DFT results

At the r²SCAN shifted to the HSE06 gap level, MnHC$_{2}$O$_{3}$ in P2$_{1}$/c, no. 14 shows a n(589 nm) at 5° from the a axis of 1.77, a refractive index for 589 nm light polarised parallel to the b-axis of 2.04 and a refractive index (589 nm, nearly ⊥ ab plane) of 2.22.

According to r²SCAN+rVV10, the Mössbauer hyperfine parameters of 121Sb in MgCaSrSbAs in Cmc2$_{1}$, no. 36 has a Sb isomer shift δ (vs. InSb) of 1.51 mm/s, a signed quadrupole coupling constant (QCC) of Sb of 4.93 mm/s, an electric field gradient V$_{zz}$ at Sb of -11.2 ×10²¹ V/m² and an asymmetry parameter η of the Sb EFG tensor of 0.92.

According to r²SCAN+U, K2NpPuBr8 in P-1 has a formation energy from the elements of -1.96 eV atom⁻¹.

At the DFT-r2SCAN level, Pd3ZnIn3 in R-3m shows a real relative permittivity (n² − k²) at 633 nm of -7.4 and an imaginary permittivity ε″ at 633 nm of 4.7.

At the DFT-HSE06 level, ULiBrF$_{4}$ in C2/m, no. 12 shows a maximum magnitude of the atomic-sphere moment μ(U) of 1.63 Bohr magnetons.

According to r²SCAN+U, Li2AlCrO4 in P2/m has an elastic stiffness constant C$_{44}$ of 64.3 GPa, an elastic stiffness constant C$_{55}$ of 60.8 GPa, an elastic stiffness constant C$_{66}$ of 157 GPa, an elastic stiffness constant C$_{15}$ of 23.8 GPa, an elastic stiffness constant C$_{25}$ of -17.2 GPa and an elastic stiffness constant C$_{35}$ of 2.0 GPa.

At the r²SCAN+U+rVV10 level, CoC$_{2}$O$_{4}$·4H$_{2}$O in P$\bar{1}$, no. 2 shows a shear modulus μ of 12.2 GPa, a modulus of elasticity in tension of 31.6 GPa, a transverse contraction ratio of 0.29, a ρ of 2.17 g/cm³, a bulk modulus (K) of 18.2 GPa and a universal anisotropy index A^U of 5.1.

At the DFT-r2SCAN level, Zr2Pt2GaSb in I-42d shows a bulk elastic modulus of 146 GPa.